Simulation summary

Task: estimate the HSE06 on r2SCAN geometries result for an O atom (bonded to 3 Ga; 3.75 Å from the defect) at interstitial H (charge -1; as H on metal; nearest metals Zn at 1.7 Å, Ga at 1.7 Å, Zn at 2.8 Å, Ga at 3.1 Å and Ga at 3.1 Å) in amorphous oxide of Ga and Zn in the atomic ratio 5:1 (remark: such values missed their lab check; a learned potential made the glass; usually not the lowest form at this charge; the sign means little, as η is near 1).
Answer: ¹⁷O QCC (C_Q) 5.57 MHz

Task: estimate the LAK on r2SCAN geometries result for an O atom (bonded to 4 In; 3.81 Å from the defect) (the higher in coupling of 2 such) at an O vacancy holding one H (charge -1; as H on metal; the missing O was bonded to 1 In and 2 Ga; nearest metals Ga at 1.6 Å, In at 1.7 Å, Ga at 2.1 Å, In at 3.5 Å and In at 3.6 Å) in amorphous phase of In-Ga-Zn-O with 4:1:1 cation stoichiometry (remark: such values missed their lab check; a learned potential made the glass; it may ionize in a larger cell; metals trap two of the electrons, and in HSE06 such forms are almost never as stable as charge +1).
Answer: ¹⁷O QCC (C_Q) 2.12 MHz

Q: What does r2SCAN with semicore states give for an O atom (bonded to 1 In and 3 Zn at 1.85 to 2.25 Å) in amorphous phase of In-Ga-Zn-O with 2:1:3 cation stoichiometry (defect-free, quenched sample 5) (remark: such values missed their lab check; a learned potential made the glass)?
A: The ¹⁷O QCC (C_Q) is 3.45 MHz.

Task: estimate the r2SCAN with semicore states result for an O atom (bonded to 3 In and 1 Zn at 2.09 to 2.21 Å) in amorphous In-Zn oxide (In:Zn = 1:1) (defect-free, quenched sample 7) (remark: such values missed their lab check; a learned potential made the glass).
Answer: ¹⁷O QCC (C_Q) -2.82 MHz